Simulation summary

At the optB86b-vdW level, trigonal Mg3Cd2HgS6 [P3m1, no. 156] (remark: doubtful: it includes the strain energy of another functional's geometry) shows a formation energy from the elements of -1.05 eV/atom.